{"formula": "Y2Pt2Te", "sg": "P-6m2", "case": "on the lattice of Y2Ni2Te", "xc": "r²SCAN", "remark": "doubtful: two programs disagree under PBEsol", "directionally averaged bare plasma frequency [eV]": 1.553}
{"formula": "ordered In₀.₅Ga₀.₅S₀.₇₅Se₀.₂₅", "sg": "#156", "xc": "HSE06+D3", "average volume per atom [Å³/atom]": 25.1}
{"formula": "K3AgBr3I", "sg": "Cm", "xc": "HSE06", "remark": "doubtful", "harmonic mean of the directional hole effective masses [m₀]": 4.544}
{"formula": "Ta₃Cr", "sg": "#123", "xc": "PBEsol", "Debye temperature from elastic constants [K]": 263.3}
{"formula": "Cs3NaMo2O8", "sg": "P-3m1", "xc": "LC-ωPBE", "average volume per atom [Å³/atom]": 20.8}
{"formula": "ordered PbS₀.₂Se₀.₆Te₀.₂", "sg": "#107", "case": "ε_[001] = -2.25%, uniaxial", "xc": "HSE06", "lattice parameter along the a axis [Å]": 4.401, "length of lattice vector c [Å]": 30.72, "volumetric mass density [g/cm3]": 7.997, "average nearest-neighbor distance [Å]": 2.982, "shortest Te–neighbor distance in the first coordination shell [Å]": 3.120, "longest Te–neighbour distance in the first coordination sphere [Å]": 3.225}
{"formula": "Pd2Si", "sg": "I4/mmm", "xc": "vdW-DF2", "aggregate shear-wave velocity VS [km/s]": 1.736, "Debye temperature from elastic constants [K]": 232.8, "measured": "Pd2Si (P-62m): Debye temperature 337 K (calorimetric, low-temperature specific heat)"}
{"formula": "Ta₃Cu₂", "sg": "#139", "xc": "SevenNet-l3i5 (machine-learned potential)", "lowest ω_opt(Γ) (< 0 if imaginary) [cm⁻¹]": 77.11}